Calculated properties

TiN (100) surface, bare before adsorption, with 1.4 × 10¹⁴ F atoms/cm² adsorbed, removal of one surface atom as TiF(g), surface area of 0.71 nm² per cell
functional: RPBE//r2SCAN+rVV10
remark: not checked against measurements; an upper bound
energy required for removal at the least strongly held site found, any ligands being taken from the surface: 6.90 eV

initially bare Ni(100), after adsorbing 8.3 H per nm², removal of one surface atom as Ni(g), 0.96 nm² cell
functional: RPBE//r2SCAN+rVV10
remark: not checked against measurements; an upper bound; its electronic state is in doubt
energy required for removal at the least strongly held site found, any ligands being taken from the surface: 4.68 eV

H-terminated Si₀.₅Ge₀.₅(100)-(2×1) (one H per dimer atom) after adsorption of 1.6 O atoms/nm², removal of one surface atom as SiO(g), surface area of 1.23 nm² per cell
functional: HSE06//r2SCAN+rVV10
remark: not checked against measurements; a rebuilt layer, which a real surface needn't reach; an upper bound; one random arrangement of the alloy
energy required for removal at the least strongly held site found, any ligands being taken from the surface: 4.45 eV

initially bare bixbyite In2O3(111), after replacing 5.1 O per nm² by 2 F each, removal of one surface atom as InF3(g), 1.78 nm² cell
functional: RPBE//r2SCAN+rVV10
remark: not checked against measurements; a rebuilt layer, which a real surface needn't reach; an upper bound
energy required for removal at the least strongly held site found, any ligands being taken from the surface: 3.08 eV

initially clean monoclinic HfO₂(1̄11) with 3.1 HCl per nm² adsorbed, removal of one surface atom as H2O(g), surface area of 1.31 nm² per cell
functional: RPBE//r2SCAN+rVV10
remark: not checked against measurements; a rebuilt layer, which a real surface needn't reach; an upper bound
energy required for removal at the least strongly held site found, any ligands being taken from the surface: 1.45 eV

4H-SiC(0001), with one H on each top Si atom, after adsorbing 24.4 O per nm², removal of one surface atom as SiO(g), surface area of 0.98 nm² per cell
functional: RPBE//r2SCAN+rVV10
remark: not checked against measurements; a rebuilt layer, which a real surface needn't reach; an upper bound; on the hexagonally stacked one of this polytype's two terraces
energy required for removal at the least strongly held site found, any ligands being taken from the surface: 7.01 eV

initially bare Cu(110), after adsorbing 16.7 Br per nm², removal of one surface atom as CuBr2(g), 0.72 nm² cell
functional: RPBE//r2SCAN+rVV10
remark: not checked against measurements; a rebuilt layer, which a real surface needn't reach; an upper bound; r2SCAN+rVV10's magnetism here may be an artefact
energy required for removal at the least strongly held site found, any ligands being taken from the surface: 0.31 eV

N adsorbed on clean Ge(100)-p(2×2) with tilted dimers, 9.4 atoms/nm², removal of one surface atom as Ge(g), surface area of 1.28 nm² per cell
functional: HSE06//r2SCAN+rVV10
remark: not checked against measurements; a rebuilt layer, which a real surface needn't reach; an upper bound
energy required for removal at the least strongly held site found, any ligands being taken from the surface: 5.59 eV

Ir(111), with a quarter layer of O in fcc hollows (2×2), removal of one surface atom as Ir(g), surface area of 1.02 nm² per cell
functional: r2SCAN+rVV10
remark: not checked against measurements; an upper bound
energy required for removal at the least strongly held site found, any ligands being taken from the surface: 8.62 eV

Br-substituted m-ZrO₂(1̄11), initially bare, with 6.8 O per nm² removed and 2 Br added for each, removal of one surface atom as ZrBr4(g), surface area of 1.33 nm² per cell
functional: HSE06//r2SCAN+rVV10
remark: not checked against measurements; a rebuilt layer, which a real surface needn't reach; an upper bound
energy required for removal at the least strongly held site found, any ligands being taken from the surface: -0.29 eV

initially bare Si(100), with buckled dimers (p(2×2)), after adsorbing 0.8 HBr per nm², removal of one surface atom as SiBr(g), 1.18 nm² cell
functional: HSE06//r2SCAN+rVV10
remark: not checked against measurements; an upper bound
energy required for removal at the least strongly held site found, any ligands being taken from the surface: 6.03 eV

pristine AlN(101̄0) after adsorption of 9.7 HF/nm², removal of one surface atom as AlF3(g), surface area of 0.93 nm² per cell
functional: RPBE//r2SCAN+rVV10
remark: not checked against measurements; a rebuilt layer, which a real surface needn't reach; an upper bound
energy required for removal at the least strongly held site found, any ligands being taken from the surface: 1.73 eV

GaN(0001), with OH on three in four of the top Ga atoms and H2O on the rest, after replacing 5.7 OH per nm² by F, removal of one surface atom as GaF3(g), 1.05 nm² cell
functional: HSE06//r2SCAN+rVV10
remark: not checked against measurements; an upper bound; the polar slab has an unscreened field; the starting surface has a lower form
energy required for removal at the least strongly held site found, any ligands being taken from the surface: 6.11 eV

InP (110) surface, bare before adsorption, with 8.2 × 10¹⁴ H atoms/cm² adsorbed, removal of one surface atom as InH3(g), surface area of 1.47 nm² per cell
functional: rev-vdW-DF2//r2SCAN+rVV10
remark: not checked against measurements; an upper bound
energy required for removal at the least strongly held site found, any ligands being taken from the surface: 5.35 eV

fluorinated rutile-type TiO₂(110) (restructured, F in on-top and bridging positions) after a surface uptake of 7.0 HF nm⁻², removal of one surface atom as TiF4(g), surface area of 1.15 nm² per cell
functional: HSE06//r2SCAN+rVV10
remark: not checked against measurements; a rebuilt layer, which a real surface needn't reach; an upper bound; sensitive to the slab's thickness
energy required for removal at the least strongly held site found, any ligands being taken from the surface: 0.84 eV

bare Al(110) following oxygen adsorption, 1.1 × 10¹⁴ cm⁻² O added, removal of one surface atom as Al(g), surface area of 0.90 nm² per cell
functional: rev-vdW-DF2//r2SCAN+rVV10
remark: not checked against measurements; an upper bound
energy required for removal at the least strongly held site found, any ligands being taken from the surface: 3.68 eV

NiAl (110) surface, bare before adsorption, with 4.3 × 10¹⁴ F atoms/cm² adsorbed, removal of one surface atom as NiF2(g), surface area of 0.92 nm² per cell
functional: r2SCAN+rVV10
remark: not checked against measurements; a rebuilt layer, which a real surface needn't reach; an upper bound
energy required for removal at the least strongly held site found, any ligands being taken from the surface: 5.76 eV

bare Mo(110) following hydrogen adsorption, 28.6 × 10¹⁴ cm⁻² H added, removal of one surface atom as MoH2(g), surface area of 0.84 nm² per cell
functional: rev-vdW-DF2//r2SCAN+rVV10
remark: not checked against measurements; a rebuilt layer, which a real surface needn't reach; an upper bound
energy required for removal at the least strongly held site found, any ligands being taken from the surface: 6.13 eV

bare W(110) following hydrogen adsorption, 4.7 × 10¹⁴ cm⁻² H added, removal of one surface atom as W(g), surface area of 0.85 nm² per cell
functional: rev-vdW-DF2//r2SCAN+rVV10
remark: not checked against measurements; an upper bound
energy required for removal at the least strongly held site found, any ligands being taken from the surface: 10.18 eV

rearranged form of amorphous SiO2 with F, after replacing 4.1 O per nm² by 2 F each, removal of one surface atom as SiF4(g), 1.45 nm² cell
functional: HSE06//r2SCAN+rVV10
remark: not checked against measurements; a rebuilt layer, which a real surface needn't reach; an upper bound; one patch of a glass that a learned potential made
energy required for removal at the least strongly held site found, any ligands being taken from the surface: 0.57 eV

restructured a-Al₂O₃ with OH groups after adsorption of 5.4 HCl molecules per nm², removal of one surface atom as H2O(g), surface area of 1.11 nm² per cell
functional: HSE06//r2SCAN+rVV10
remark: not checked against measurements; a rebuilt layer, which a real surface needn't reach; an upper bound; one patch of a glass that a learned potential made
energy required for removal at the least strongly held site found, any ligands being taken from the surface: 0.78 eV

initially bare cubic TaN(100), after adsorbing 15.6 Cl per nm², removal of one surface atom as TaCl5(g), 0.77 nm² cell
functional: r2SCAN+rVV10
remark: not checked against measurements; a rebuilt layer, which a real surface needn't reach; an upper bound; r2SCAN+rVV10's magnetism here may be an artefact; the slab may be too thin; the starting surface has a lower form
energy required for removal at the least strongly held site found, any ligands being taken from the surface: 7.05 eV

OH-terminated a-InGaZnO₄ (rearranged) after substitution of Cl for 5.2 OH per nm², removal of one surface atom as ZnCl2(g), surface area of 1.16 nm² per cell
functional: r2SCAN+rVV10
remark: not checked against measurements; a rebuilt layer, which a real surface needn't reach; an upper bound; one patch of a glass that a learned potential made
energy required for removal at the least strongly held site found, any ligands being taken from the surface: 3.93 eV

RuAl (110) surface, bare before adsorption, with 1.0 × 10¹⁴ O atoms/cm² adsorbed, removal of one surface atom as AlO(g), surface area of 1.00 nm² per cell
functional: rev-vdW-DF2//r2SCAN+rVV10
remark: not checked against measurements; an upper bound; r2SCAN+rVV10's magnetism here may be an artefact
energy required for removal at the least strongly held site found, any ligands being taken from the surface: 7.09 eV